{"compound": "amorphous In-Ga-Zn oxide (In:Ga:Zn = 2:3:1)", "system": "Ga atom (neighbours O at 1.87, 1.89 and 1.91 Å; nearest metal Ga at 3.12 Å; 1.83 Å from the defect) with the most spin in its sphere at an O vacancy (charge +1; the missing O was bonded to 2 In and 2 Ga; nearest metals Ga at 1.8 Å, Ga at 2.1 Å, In at 2.2 Å, In at 2.5 Å and Zn at 3.3 Å)", "method": "HSE06 on r2SCAN geometries", "remark": "a learned potential made the glass; this form is never the stable one in HSE06", "site-projected s spin magnetisation (PAW sphere) [electrons]": 0.117, "p-projected spin density integrated over the atomic PAW sphere [electrons]": 0.086, "d-orbital spin population in the atom's PAW sphere [electrons]": 0.006}
{"compound": "amorphous InGaZnO4 (cooled at 270 K/ps)", "system": "O atom (bonded to 1 In, 1 Ga and 1 Zn; 3.07 Å from the defect) at interstitial H (charge -1; as H on metal; nearest metals Zn at 1.6 Å, Zn at 1.8 Å, In at 2.7 Å, Zn at 3.2 Å and Zn at 3.6 Å)", "method": "DFT (r2SCAN)", "remark": "not checked against measurements; a learned potential made the glass; the structure isn't a minimum in HSE06; usually not the lowest form at this charge; without the cell's charged background, about 0.2 eV higher per unit of positive charge; with the core hole its sign may differ", "initial-state ΔBE(O 1s) vs. the O mean in the defect-free film [eV]": -0.29, "defect-induced initial-state shift in the O 1s binding energy of the same atom [eV]": -0.23}
{"compound": "the gas-phase ion-pair formation e⁻ + SnOCl2 → SnOCl⁺ (rearranged) + Cl⁻ + e⁻", "method": "r2SCAN-D4//ωB97X-D3(BJ)", "remark": "not checked against measurements", "thermodynamic threshold (T = 0 K) [eV]": 8.13}
{"compound": "Hf-doped wurtzite AlN with Hf on 6.25% of cation sites and charge-compensating vacancies on 2.08% of cation sites", "system": "single-domain (0001) epitaxial film, +2% biaxial strain, alloy modeled by one Al44Hf3N48 SQS", "method": "r2SCAN+rVV10", "clamped-ion piezoelectric constant e33 [C/m2]": -0.34, "e33^int [C/m2]": 2.57, "unrelaxed-ion elastic constant C33 [GPa]": 419}
{"compound": "Ti at the Σ11 (113)[1-10] symmetric tilt grain boundary in bcc Mo", "system": "substituting on the most open Mo site, one solute atom per 0.99 nm²", "method": "DFT (r2SCAN)", "remark": "this method missed its lab check", "energy change on moving the solute from a substitutional site in bulk Mo to the segregation site [eV]": -0.28}
{"compound": "amorphous Al2O3 with 7.2 OH per nm²", "system": "inhibitor layer of hexamethyldisilazane (bound by SiMe3(NHSiMe3) + H* → SiC3H9* + SiC3H11N), 1.11 nm² cell, 0.9 molecules per nm²", "method": "r2SCAN+rVV10", "remark": "one patch of a glass that a learned potential made; the slab has a lower form; this layer may not form", "average Si-O bond length to the surface [Å]": 1.62, "average Bader partial charge of the largest surface-bound fragment of a molecule [e]": 0.83, "μ_cell(inhibited) − μ_cell(uninhibited), positive for the positive end outward [e Å]": -0.02}
{"compound": "complex of In(CH3)2Cl with SiCl3CH3 formed when In(CH3)3 and SiCl4 exchange ligands in the gas phase", "system": "multiplicity = 1", "method": "PW6B95-D3(BJ)//ωB97X-D3(BJ)", "remark": "not checked against measurements", "enthalpy relative to the separated reactants at 298 K [kJ/mol]": -122.0}
{"compound": "non-crystalline In–Ga–Zn oxide with [In]:[Ga]:[Zn] = 2:1:2", "system": "Zn atom (bonded to 5 O; 3.98 Å from the defect) at an O vacancy (charge 0; the missing O was bonded to 2 In and 2 Zn; nearest metals Zn at 1.8 Å, In at 1.9 Å, Zn at 2.2 Å, In at 2.5 Å and In at 2.9 Å)", "method": "HSE06 on r2SCAN geometries", "remark": "such values missed their lab check; a learned potential made the glass; it may ionize in a larger cell", "⁶⁷Zn quadrupolar coupling constant C_Q [MHz]": 11.4}
{"compound": "rutile TiO2 with 2 Y for Ti and 1 O vacancy in 8 formula units", "system": "lowest arrangement found, (110) film at -2% biaxial strain, space group P1", "method": "r2SCAN+rVV10", "remark": "not checked against measurements; for one orientation of the dopants", "mean distance between titanium and its coordinating neighbours [Å]": 1.887, "min. Ti bond length [Å]": 1.758, "effective coordination number (ECN) of titanium": 4.9, "maximum atomic displacement of Ti relative to its ideal position [Å]": 0.52, "mean distance between yttrium and its coordinating neighbours [Å]": 2.219, "min. Y bond length [Å]": 2.148}
{"compound": "gaseous Se(OEt)⁺", "system": "triplet, cation of: ethoxoselenium", "method": "ωB97X-D3(BJ)", "q_Hirshfeld(Se) [e]": 0.71, "Hirshfeld charge on the ethoxy ligand [e]": 0.29, "Hirshfeld spin on Se": 1.55, "sum of Hirshfeld atomic spin populations over the ethoxide ligand": 0.45}
{"compound": "near-interfacial O vacancy in the am-Al2O3/ZnO(11-20) heterostructure", "system": "1.7 Å into the amorphous Al2O3 from interface 1, total charge +1, reaction: H in the O vacancy → the vacancy + H on a nearby anion", "method": "r2SCAN + transition-state theory with a kT/h prefactor", "remark": "one path at one site in one model; not checked against measurements", "log₁₀ of the forward reaction rate (s⁻¹) including zero-point energy at 125 °C": -14.3, "log₁₀ of the forward reaction rate (s⁻¹) including zero-point energy at 400 °C": -3.0}
{"compound": "gaseous SOF⁺", "system": "singlet, cation of: fluorooxosulfur", "method": "ωB97X-D3(BJ)", "zero-point energy E_ZP [eV]": 0.182}
{"compound": "pristine Cu(111)", "system": "reaction Hf(NMe2)4 → C8H23HfN4* + H* (by C-H scission; Hf(NMe2)4 = tetrakis(dimethylamido)hafnium) at a full inhibitor layer of pyridine (bound by pyridine → C5H4N* + ½ H2; 4.7 per nm²), at a gas pressure of 10 Pa, in a 1.48 nm² simulation cell", "method": "transition-state theory on rev-vdW-DF2//r2SCAN+rVV10", "remark": "not checked against measurements; the inhibitors move aside, over an unknown barrier; with estimated vibrations", "Arrhenius E_a of the reaction from the adsorbed state at 250 °C [eV]": 2.73, "log10[k(250 °C)/s⁻¹] for the adsorbed precursor state reacting": -16.4, "log10 of the reaction probability at 250 °C": -31.3}
{"compound": "amorphous-phase Ga2O3", "system": "Ga atom (neighbours O at 1.83, 1.84 and 1.91 Å; H at 1.58 Å; nearest metal Ga at 3.04 Å; 1.58 Å from the defect) at an O vacancy holding one H (charge 0; as H on metal; the missing O was bonded to 3 Ga; nearest metals Ga at 2.2 Å, Ga at 2.4 Å, Ga at 2.6 Å, Ga at 3.1 Å and Ga at 3.3 Å)", "method": "HSE06 on r2SCAN geometries", "remark": "a learned potential made the glass; this form is never the stable one in HSE06", "site-projected s spin magnetisation (PAW sphere) [electrons]": 0.001, "p-projected spin density integrated over the atomic PAW sphere [electrons]": 0.008, "d-orbital spin population in the atom's PAW sphere [electrons]": 0.000}
{"compound": "cubic carbon", "space_group": "Fd-3m", "system": "substitutional B (BC), neutral charge state with 1 unpaired electron", "method": "r2SCAN + T-matrix and Boltzmann transport", "remark": "this method missed its lab check; leaves out scattering by the defect's spin or reorientation; the change in the bonds probably reaches beyond the atoms calculated; rough, as its electronic state depends on the k-points; the force constants are rough; sensitive to a small gap between the defect's levels", "concentration of defects at which the phonon thermal conductivity at 300 K falls by 10% [cm^-3]": 8.7e+18, "concentration of defects at which the phonon thermal conductivity at 300 K falls by 50% [cm^-3]": 1.4e+20}
{"compound": "SiH3SiH2 adsorbed on the Si-terminated NbSi2(10-12) surface", "method": "r2SCAN+rVV10//rev-vdW-DF2", "remark": "the same calculation in rev-vdW-DF2 missed its lab check; some starts fell apart, so it may be short-lived", "formation energy referenced to gas-phase SiH4 and H2 [eV]": -1.53}